| crystal | system | functional | remark | result |
|---|---|---|---|---|
| NH₂/H-terminated GaN(10-10) (one NH₂ on each surface Ga, one H on each surface N) | band of the N-H stretch of weakly hydrogen-bonded NH bonded to three Ga (6 modes per cell), A_cell = 1.0 nm² | r²SCAN+rVV10 | not checked against measurements | per-cell infrared absorption intensity for light polarized normal to the surface 51 km/mol |
| H–Si(100)(2×1) with one Si–H bond per dimer atom | band of the bend of SiH bonded to three Si (6 modes per cell) at the reacting site after the step Si-H* + SiCl4 → Si-SiCl3* + HCl, A_cell = 1.2 nm² | DFT-PBEsol | not checked against measurements; the product may have lower forms | per-cell infrared absorption intensity for light polarized normal to the surface 0.6 km/mol |
| a-SiO₂ terminated by OH at an areal density of 4.1 nm⁻² | band of the bend of OH bonded to Si (the lower in wavenumber of 2 such; one mode per cell) at the reacting site after the step O-H* + O-SiMe2(NMe2)* → (O)2SiMe2* + HNMe2 (earlier: SiMe2(NMe2)2 binds at O-H and loses NMe2 as HNMe2), A_cell = 1.5 nm² | DFT-PBEsol | not checked against measurements; one small patch, and a learned potential made the glass; the product may have lower forms | per-cell infrared absorption intensity for light polarized normal to the surface 63 km/mol |
| β-Si₃N₄(0001) with 6.0 NH₂/nm² and 6.0 NH/nm² | band of the symmetric N-H stretch of weakly hydrogen-bonded NH2 bonded to Si (4 modes per cell) at the reacting site before the step N-MoF5* + N2H4 → N-MoF4(NHNH2)* + HF (earlier: MoF6 binds at N-H and loses F as HF; one surface proton had also moved), A_cell = 1.5 nm² | r²SCAN+rVV10 | not checked against measurements | per-cell infrared absorption intensity for light polarized normal to the surface 26 km/mol |
| AlN(10-10), with one NH2 on each top Al and one H on each top N | band of the antisymmetric deformation of CH3 bonded to N (mixed with the antisymmetric deformation of CH3 bonded to C; scissor of CH2 bonded to C and N; 7 modes per cell) at the reacting site after the step N-H* + Hf(NEtMe)4 → N-Hf(NEtMe)3* + HNEtMe, 0.9 nm² cell | r²SCAN+rVV10 | not checked against measurements; noisy force constants; the product may have lower forms | per-cell infrared absorption intensity for light polarized normal to the surface 3.7 km/mol |
| hydroxylated β-Ga₂O₃(010) surface with 5.8 terminal and 5.8 bridging OH groups per nm² | band of the Ga-O stretch of OH bonded to Ga (the highest in wavenumber of 3 such; 4 modes per cell), A_cell = 1.4 nm² | r²SCAN+rVV10 | not checked against measurements; noisy force constants | per-cell infrared absorption intensity for light polarized normal to the surface 75 km/mol |
| Ge(100)-2×1 saturated with one OH and one H per dimer (OH groups aligned on one side of the row) | band of the Hf-O stretch of O bonded to Ge and Hf (mixed with the Ge-O stretch of O bonded to Ge and Hf; one mode per cell) at the reacting site after the step O-H* + HfCl4 → O-HfCl3* + HCl, A_cell = 1.3 nm² | DFT-PBEsol | not checked against measurements; the product may have lower forms; rough, from few k-points | in-plane infrared intensity Ix + Iy per cell 570 km/mol |
| adsorbate-free Ru(0001) | band of the symmetric N-H stretch of NH2 bonded to N and Ru (one mode per cell) at the reacting site after the step N2H4 → NHNH2* + H* (N2H4 dissociates at a bond to H), A_cell = 1.0 nm² | r²SCAN+rVV10 | not checked against measurements; the product may have lower forms | per-cell infrared absorption intensity for light polarized normal to the surface 0.1 km/mol |